Simulation summary

## ordered ZnS0.625Se0.25Te0.125 in No. 156, V_Se^{×} center (site 1 of 2), 48-atom host supercell, chemical potentials taken from the elemental phases
LDA results
remark: doubtful: it includes the strain energy of another functional's geometry
defect formation energy: 3.8 eV

## Ba2MgB2S6 in C2/m, neutral Ba interstitial, 33-atom cell, from the pure elements
PBEsol results
remark: doubtful: two programs disagree under PBEsol
defect formation energy: -1.0 eV

## Bi2 Mn1 Sr1 in No. 5, V_Bi^{×} center (8-fold site), 32-atom host supercell, chemical potentials taken from the elemental phases
PBEsol results
remark: doubtful
defect formation energy: 1.0 eV

## ordered Ag3Ta0.5Nb0.5S4 in No. 115, Cu_i^{×} center, 32-atom host supercell, chemical potentials taken from the elemental phases
optB88-vdW results
remark: doubtful: it includes the strain energy of another functional's geometry
defect formation energy: 0.8 eV

## Nb2 Ni1 S6 in No. 12, V_S^{×} center (next to 2 Nb and 1 Ni), 27-atom host supercell, chemical potentials taken from the elemental phases
HSE06 results
remark: doubtful: it includes the strain energy of another functional's geometry
defect formation energy: 2.4 eV

## Ca4 La1 Se5 in No. 139, V_Ca^{×} center (site 2 of 2), 30-atom host supercell, chemical potentials taken from the elemental phases
HSE06 results
remark: doubtful: it includes the strain energy of another functional's geometry
defect formation energy: 2.2 eV

## Cs3 H5 Mn1 in No. 140, V_Mn^{×} center, 36-atom host supercell, chemical potentials taken from the elemental phases
PBEsol results
defect formation energy: 3.4 eV

## Mg1 Mn2 Pd5 in No. 139, V_Mg^{×} center, 32-atom host supercell, chemical potentials taken from the elemental phases
HSE06 results
remark: doubtful: it includes the strain energy of another functional's geometry
defect formation energy: 3.1 eV

## ScGeSe in P4/nmm, neutral Ge vacancy, 24-atom cell, from the pure elements
HSE06 results
remark: doubtful: it includes the strain energy of another functional's geometry
defect formation energy: 0.8 eV

## TaTi5C4Si2 in P-3m1, neutral Ti vacancy (site 3 of 3), 48-atom cell, from the pure elements
HSE06 results
remark: doubtful: it includes the strain energy of another functional's geometry
defect formation energy: 8.2 eV

## HgZn7Se8 in Pm, neutral Zn vacancy (site 7 of 7), 32-atom cell, from the pure elements
r2SCAN results
defect formation energy: 3.6 eV

## Ge2 Si8 V1 W4 in No. 42, Ge_W^{×} center (next to 3 Ge and 7 Si), 45-atom host supercell, chemical potentials taken from the elemental phases
PBEsol results
defect formation energy: 4.1 eV

## Hf3ZrCo4 in R-3m, neutral Co-on-Hf antisite (site 2 of 2), 32-atom cell, from the pure elements
r2SCAN results
defect formation energy: 1.4 eV

## F1 H4 Na5 in No. 166, V_Na^{×} center (site 3 of 3), 30-atom host supercell, chemical potentials taken from the elemental phases
PBEsol results
defect formation energy: 3.1 eV

## NiZnAs in P4/nmm, neutral Ni interstitial, 24-atom cell, from the pure elements
LDA results
remark: doubtful: it includes the strain energy of another functional's geometry
defect formation energy: 0.2 eV

## In1 Nb6 S8 in No. 143, In_S^{×} center (site 4 of 4), 30-atom host supercell, chemical potentials taken from the elemental phases
PBEsol results
defect formation energy: 3.5 eV

## Al3 Cu1 Ga2 Y3 in No. 157, Y_Ga^{×} center, 27-atom host supercell, chemical potentials taken from the elemental phases
PET-OMat-S (machine-learned potential) results
defect formation energy: 3.5 eV

## La3 S8 Y5 in No. 166, V_La^{×} center, 32-atom host supercell, chemical potentials taken from the elemental phases
PET-OMAD-S (machine-learned potential) results
defect formation energy: 1.5 eV

## Cr2 Fe1 Pt9 in No. 123, V_Fe^{×} center, 48-atom host supercell, chemical potentials taken from the elemental phases
SevenNet-l3i5 (machine-learned potential) results
defect formation energy: 0.5 eV

## As2 Ca6 Ni1 in No. 189, V_As^{×} center, 27-atom host supercell, chemical potentials taken from the elemental phases
r2SCAN results
defect formation energy: 3.7 eV

## Mg3Zn3S2Te4 in Cm, neutral Te-on-Zn antisite (site 2 of 3), 36-atom cell, from the pure elements
PBEsol+D3(BJ) results
remark: doubtful: it includes the strain energy of another functional's geometry
defect formation energy: 2.2 eV

## ScZr4Se8 in R-3m, neutral Zr-on-Se antisite (4-fold site), 26-atom cell, from the pure elements
LDA results
remark: doubtful: it includes the strain energy of another functional's geometry
defect formation energy: 3.8 eV

## C1 La1 N2 O2 Y1 in No. 156, V_La^{×} center, 28-atom host supercell, chemical potentials taken from the elemental phases
LDA results
remark: doubtful: it includes the strain energy of another functional's geometry
defect formation energy: 12.9 eV

## C1 Ge1 Y3 in No. 63, N_i^{×} center, 30-atom host supercell, chemical potentials taken from the elemental phases
MACE-MPA-0 (machine-learned potential) results
defect formation energy: -2.2 eV